ordered Hf$_3$Te$_{1.5}$S$_{0.5}$ (space group P4mm)
functional: DFT-PBEsol
enthalpy of formation: -0.8 eV/atom

Rb2BrCl5 (space group P21/m), (210) surface
functional: r2SCAN+rVV10
specific surface energy: 0.2 J/m^2

CsTa3Te3 (space group P63/m)
functional: DFT (r2SCAN)
V/N: 32 Å3/atom

Ca3 Si1 Ta2 (space group P4/nmm), start: r²SCAN
functional: G₀W₀@r2SCAN
excited-electron lifetime at 2 eV from one-shot GW: 3.9 fs
G₀W₀ IMFP for 2 eV electrons: 0.9 nm
G0W0 quasiparticle lifetime of holes 2 eV below the Fermi level: 3.0 fs
G0W0 hole inelastic mean free path at 2 eV: 1.1 nm
G₀W₀ IMFP for 5 eV electrons: 0.2 nm